r2SCAN gives SrTiO₃ (space group P4mm) (remark: signs depend on the cell's orientation) a frequency-doubling coefficient d33 of 11.8 pm/V and a frequency-doubling coefficient d31 of 4.01 pm/V.

r2SCAN+rVV10 gives Hg₄BeSe₅ (space group I4̄) an average volume per atom of 26.0 Å^3/atom.

r2SCAN predicts that Ba₂Cu(PO₄)₂ (space group C2/m) has a mean onsite force constant of the barium atoms of 105 N/m, a mean onsite force constant of the copper atoms of 226 N/m, a mean onsite force constant of the phosphorus atoms of 991 N/m and a mean onsite force constant of the oxygen atoms of 319 N/m.

r2SCAN+rVV10 gives Ba₃Te₂S (space group P3̄m1) (at a temperature of 600 K) a third- to second-order force ratio F3/F2 in percent at classical thermal displacements of 29, a percentage of the inverse lifetime of heat-carrying phonons due to four-phonon collisions of 17 and a Wigner coherence term as a percentage of total κL of 9.

HSE06 + SOC gives Ga₄GeSb₂Te (space group I4̄2m) a Seebeck coefficient α at 600 K without doping of -287 μV K⁻¹ and a Seebeck coefficient α at 900 K without doping of -210 μV K⁻¹.

HSE06 + SOC gives p-type carriers in KHTeOF₄ (space group P2₁) (remark: The holes are so heavy that they may hop rather than move in bands, which the calculation assumes) a thermopower at 300 K for a doping level of 1e+18 cm⁻³ of 802 μV K⁻¹, a thermopower at 300 K for a doping level of 1e+19 cm⁻³ of 604 μV K⁻¹, a thermopower at 300 K for a doping level of 1e+20 cm⁻³ of 405 μV K⁻¹ and a thermopower at 300 K for a doping level of 1e+21 cm⁻³ of 204 μV K⁻¹.

r2SCAN+U predicts that Li₃Ni₂SbO₆ (space group C2/m) has a specific heat capacity at constant volume cV (T = 298 K) of 0.648 J/(g K).

HSE06 + SOC gives electron carriers in AlGeS (space group R3̄m) a thermopower at 900 K for a doping level of 1e+18 cm⁻³ of -233 μV K⁻¹, a thermopower at 900 K for a doping level of 1e+19 cm⁻³ of -485 μV K⁻¹, a thermopower at 900 K for a doping level of 1e+20 cm⁻³ of -304 μV K⁻¹ and a thermopower at 900 K for a doping level of 1e+21 cm⁻³ of -133 μV K⁻¹.

r2SCAN+U predicts that NiAu₂GaO₆ (space group C2/c) (at a temperature of 600 K) has a frequency ω at which the normalized cumulative κL reaches 50% of 63 1/cm and a frequency ω at which the normalized cumulative κL reaches 90% of 137 1/cm.

r2SCAN predicts that melilite-type Ba₂CuGe₂O₇ has a high-frequency edge of the phonon DOS of 828 1/cm, a highest zone-center longitudinal optical phonon frequency of 828 1/cm, a mean phonon frequency of 324 1/cm, a ΘD from the first moment of the phonon DOS of 621 K, a largest phonon DOS gap of 183 1/cm and a vibrational zero-point energy of 60.2 meV/atom.

r2SCAN predicts that RbBiF₆ (space group R3̄) has an electron Fröhlich coupling constant of 6.97 and an average ħω_LO of 26 meV.

r2SCAN and r2SCAN+rVV10 gives MgZnTe₂ (space group Cm) an optical permittivity ε_opt of 6.22, a lattice contribution to the static dielectric constant of 2.50, a refr. index of 2.49, a linear birefringence of 0.054, a below-gap reflectance of 0.183 and an electronic dipole polarizability of 18.6 Å³ per formula unit.